Calculated properties

## SrPtRhO6 (P312)
DFT-r2SCAN results
bulk modulus divided by modulus of rigidity: 2.52
longitudinal sound velocity: 4.97 km/s
transverse acoustic velocity: 2.53 km/s
Debye velocity: 2.84 km/s
Debye temp.: 351 K
minimum lattice thermal conductivity: 0.96 W/(m·K)

## C12H8Cl3NO2S (P-1)
r2SCAN+rVV10 results
bulk modulus divided by modulus of rigidity: 2.63
longitudinal sound velocity: 3.11 km/s
transverse acoustic velocity: 1.56 km/s
Debye velocity: 1.75 km/s
Debye temp.: 227 K
minimum lattice thermal conductivity: 0.66 W/(m·K)